Simulation summary

hexagonal ThO(CO3) (P-62c, hexagonal) by hybrid DFT (HSE06) => calculated minimum direct band gap 6.19 eV
orthorhombic NaYSnO4 (Pnma, orthorhombic) by r²SCAN+rVV10 => ρ 5.64 g/cc, energy above the lowest-energy combination of other phases 35 meV per atom, cohesive energy 5.57 eV per atom
triclinic NiZn20Si19P40 (P1, triclinic) by DFT (r2SCAN) => enthalpy of formation -0.37 eV per atom
tetragonal Cs2Mg25H52 (I-42m, tetragonal) by r²SCAN+rVV10 => net magnetization 0.00 Bohr magnetons per atom
trigonal Ba2La2Cu5Au (P-3m1, trigonal) by DFT (r2SCAN) => shear elastic modulus 8 GPa, Young modulus 23 GPa
monoclinic HfSn3O8 (P2/c, monoclinic) by DFT (r2SCAN) => enthalpy of formation -2.33 eV per atom
triclinic Ca15Ge9O32 (P1, triclinic) by DFT (r2SCAN) => energy above the lowest-energy combination of other phases 32 meV per atom, cohesive energy 5.50 eV per atom
cubic BaPbMgTeO6 (F-43m, cubic) by DFT (r2SCAN) => ε_∞ (r2SCAN) 4.45
orthorhombic Al3SbAs2 (Imm2, orthorhombic) by r²SCAN+rVV10 => volume 24.7 Å^3/atom
rock-salt HoSe (Fm-3m, cubic) by DFT (r2SCAN) => ρ 8.75 g/cc, energy above the lowest-energy combination of other phases 8 meV per atom, Fermi-level density of states 0.46 per eV per atom
alpha-As4S4 by DFT (r2SCAN) => energy of the next band above the CBM at the same k-point, relative to the CBM 0.28 eV, smallest energy separation to the next band among states near the valence band maximum 0.14 eV, minimum eigenvalue of the hole effective-mass tensor 1.17 m_e, maximum eigenvalue of the hole effective-mass tensor 1.88 m_e, energy separation between the VBM and the opposite-spin valence band edge 0.00 eV, separation ΔE between the top valence band and the next lower band at the hole band edge 0.37 eV
PbMn13SeS13 (P1) by hybrid DFT (HSE06) => calculated VBM–CBM gap 2.72 eV
BaRh2Zn2 (I4/mmm) by DFT (r2SCAN) => incompressibility 88 GPa
monoclinic La3Al2CrO9 (C2, monoclinic) by DFT (r2SCAN) => largest site-resolved magnetic moment 2.31 μ_B, magnetic polarization J 0.00 T, FM stabilisation energy against the most favourable competing order -37 meV per magnetic atom
trigonal Bi2VSbO6(SeO4)2 (P-31c, trigonal) by hybrid DFT (HSE06) => calculated band-gap energy (incl. SOC) 1.87 eV
monoclinic Ca2GaNbO6 (010) (P2_1/c, monoclinic) by DFT (r2SCAN) => γ_surf 1.26 J/m^2